formula	space group	system	theory	remark	result
strontium tantalum oxynitride	Ama2	-	r2SCAN shifted to the HSE06 gap	-	refractive index along the a axis at 589 nm 2.89; RI at 589 nm (along b) 2.74; real part of the refractive index for E ∥ c at 589 nm 2.32
BaCu2Te2	Fddd	-	r2SCAN+rVV10	-	electron effective mass 0.52 m_e
Ti$_2$Rh$_3$Pt$_3$	Pmmm	-	DFT (r2SCAN)	-	free-carrier plasma frequency 4.78 eV; root-mean-square Fermi velocity 4.67 ×10⁵ m/s; electrical resistivity times electron MFP 10.7 ×10⁻¹⁶ Ω m²; minimum plasma frequency 4.20 eV; largest principal value of ω$_p$ 5.16 eV; ρλ product along the best axis 9.31 ×10⁻¹⁶ Ω m²
Ta$_3$C$_2$	R$\bar{3}$c	-	DFT (r2SCAN)	-	imaginary dielectric function ε$_2$ (interband only) at 3 eV 14; imaginary dielectric function ε$_2$ (interband only) at 5 eV 11
Tl$_2$PbTeO$_8$	P2/m	-	hybrid DFT (HSE06)	-	calculated smallest direct band-gap energy E$_g$,dir 0.54 eV; calculated E$_g$ (with SOC) 0.47 eV; calculated minimum direct band gap with spin-orbit coupling 0.54 eV
FeRuRhSn	F$\bar{4}$3m	-	DFT (r2SCAN)	-	magnetic moment per atom 1.17 μB per atom
Mg5Zn2In4	Pbam	-	DFT (r2SCAN)	-	L* value 92; a* 2; CIELAB b* -1; C* 3
TlV(SO4)2	R-3	-	r2SCAN+U	-	magnetic moment per atom 0.17 μB per atom
Y13Co2	P-1	-	DFT (r2SCAN)	-	fractional change in magnetic moment per fractional change in volume 0.53; bulk modulus B 38.8 GPa
Sr2Cu4Ge3Si	P-4m2	-	DFT (r2SCAN)	-	Si 3p PDOS per atom integrated over occupied states 3.2; occupied Si 3p band centre relative to E$_F$ -3.10 eV
InSbTe$_2$	P2$_1$/m	-	hybrid DFT (HSE06)	-	calculated VBM–CBM gap 0.00 eV
Na5TlF6	C2/m	-	DFT (r2SCAN)	-	mean atomic volume 13.9 Å³ per atom
CsNiPO$_4$·6H$_2$O	F$\bar{4}$3m	-	r2SCAN+U	-	ΔH$_f$ -1.43 eV per atom
Ba$_2$CaCrN$_4$	Pmmn	-	DFT (r2SCAN)	-	electron effective mass m$_e$* along the a direction 0.54 m_e; electron effective mass along b 1.1 m_e; m$_e$*[001] 3.8 m_e
C$_2$O$_3$F$_6$	P$\bar{1}$	-	hybrid DFT (HSE06)	-	calculated smallest direct band-gap energy E$_g$,dir 7.44 eV; calculated E$_g$ (with SOC) 7.40 eV
ScMgRh5P2	P4/mmm	-	DFT (r2SCAN)	-	mean atomic volume 14.6 Å³ per atom
Tl$_3$BiPu$_2$Te$_6$	C2/m	-	r2SCAN+rVV10 shifted to the HSE06 gap	-	calculated excess of the optical onset over the energy gap 0.19 eV; direct absorption onset at α = 10 μm⁻¹ 2.01 eV; direct absorption coefficient at 589 nm 14 per μm; ideal PCE at 0.5 μm absorber thickness (direct transitions only) 25.4 %
CaLa$_2$Rh$_2$	P4/mbm	-	DFT (r2SCAN)	-	bare intraband plasma frequency ħω_p 2.25 eV; lowest bare plasma energy over all polarisations 2.15 eV; lowest plasmon energy 10.22 eV; plasmonic FOM (−Re ε/Im ε) at 633 nm 0.02; solar energy absorption of an opaque layer 43 %; VLT (10 nm film) 22 %
BaRhAgSn2	I-4m2	-	DFT (r2SCAN)	-	imaginary dielectric function ε$_2$ (interband only) at 0.5 eV 34; imaginary dielectric function ε$_2$ (interband only) at 0.75 eV 19; imaginary dielectric function ε$_2$ (interband only) at 1 eV 16; imaginary dielectric function ε$_2$ (interband only) at 1.25 eV 14; imaginary dielectric function ε$_2$ (interband only) at 1.5 eV 9.2; imaginary dielectric function ε$_2$ (interband only) at 2 eV 8.4
K$_3$Y$_2$InS$_6$	C2/m	-	r2SCAN+rVV10	-	electron effective mass 0.74 m_e
ScNiPdSn	F-43m	119Sn Mössbauer spectrum	DFT (r2SCAN)	-	isomer shift at Sn nuclei (CaSnO$_3$ or SnO$_2$ standard) 1.36 mm/s; Sn quadrupole splitting 0.00 mm/s
Ca$_{11}$Fe$_2$N$_{10}$	Cm	-	DFT (r2SCAN)	-	avg. Bader charge (Ca) 1.43 e; avg. Bader charge (Fe) 0.88 e; avg. Bader charge (N) -1.75 e
CaMg2PtAl3Ge2	Amm2	-	DFT (r2SCAN)	metallic, and in good metals electrons carry most of the heat	Pugh's ratio B/G 1.56; longitudinal sound velocity v$_L$ 5.50 km s⁻¹; speed of sound (transverse waves) 3.23 km s⁻¹; average sound velocity 3.58 km s⁻¹; θ$_{Debye}$ 404 K; lower limit of lattice thermal conductivity 0.96 W/(m K)
AgHg$_2$AlTe$_4$	I$\bar{4}$2m	-	r2SCAN+rVV10	-	shear modulus 14.9 GPa; elastic modulus 40.3 GPa; Poisson's ratio (μ) 0.35; density 6.70 g/cm³; bulk modulus B 46.2 GPa; universal anisotropy index A^U 0.98